First-principles data

r2SCAN+rVV10 run on vacuum-separated ZrO₂ (101) slab containing 3 cation planes and constructed from the non-centrosymmetric orthorhombic structure (space group Pca2_1), uncapped clean surfaces, c-axis polar, sides named for the polarization inherited from the bulk on cutting (remark: not checked against measurements; the film left that phase as it relaxed, and what it became depends on the search; the k-mesh can miss a band edge) finished: ionization energy I at the face with positive polarization charge = 6.99 eV, ionisation energy I of the surface with negative bound charge = 6.99 eV, depth of the conduction band minimum below the vacuum level of the positive polar face = 3.18 eV, electron affinity of the negative polar surface = 3.17 eV, calculated band gap (counting any surface states) = 3.8 eV
r2SCAN+rVV10 run on unsupported 5-cation-layer HfO₂ (111) slab cleaved from the monoclinic P21/c phase, lattice relaxed parallel to the surface, original as-cut areas, both faces bare (remark: the same calculation in HSE06 missed its lab check; the k-mesh can miss a band edge) finished: ionisation energy I from bulk Ev (mean of top and bottom faces) = 7.34 eV
one-shot HSE06 on r2SCAN+rVV10 orbitals and geometries run on (100)-cut slab of alpha-PbO₂-type TiO₂ (Pbcn) with 8 cationic layers and vacuum on both sides, hkl relative to a 4.5 Å × 5.5 Å × 4.9 Å cell, unpassivated (remark: this method missed its lab check; the k-mesh can miss a band edge) finished: ionisation energy I from bulk Ev (mean of top and bottom faces) = 8.82 eV
r2SCAN+rVV10 run on a free-standing (-111) film of 5 cation layers cut from monoclinic (P21/c) Hf0.5Zr0.5O2, Hf and Zr in alternate planes, 1×2 cell, bare (remark: not checked against measurements; the k-mesh can miss a band edge) finished: ionisation potential averaged over the two faces = 6.83 eV, Eea averaged over the two sides = 2.85 eV, calculated band gap (counting any surface states) = 4.0 eV